DFT results

Task: estimate the r²SCAN+rVV10 result for the reaction Zr* + 4 F* + 3 SiH4(g) → ZrH3F(g) + 3 SiH3F(g) at the added Zr atom (originally bonded to 6 F) on β-ZrF4(100) plus one ZrF4 formula unit (simulation cell with a 1.54 nm² cross-section parallel to the surface) (remark: this method missed its lab check on which materials etch).
Answer: overall ΔE per removed atom 5.67 eV

Task: estimate the r²SCAN+rVV10 result for the etch reaction SnF4(s) + 3 CF3COOH(g) → SnF(CF3COO)3(g) + 3 HF(g) of SnF4 bulk phase in I4/mmm.
Answer: overall ΔE per removed atom 1.75 eV